Mg2Zn3Al in R-3m by PET-MAD-S 1.6 (machine-learned potential) → C44 21.85 GPa, isotropic Poisson ratio (VRH) 0.333, polycrystalline P-wave velocity 4.559 km/s, shear sound speed (polycrystalline) 2.279 km/s, Debye temperature (elastic) 298.9 K
Ba3P4Zn2 in No. 12 by r2SCAN → E_f -1.02 eV/atom
Br2ClInMg in No. 123, +3% uniaxial strain along [110] by r2SCAN (remark: without LO-TO splitting) → highest Γ-point phonon frequency 334 cm⁻¹
BaMg2S3 in P-3m1 by GLLB-SC → computed direct band gap 3.824 eV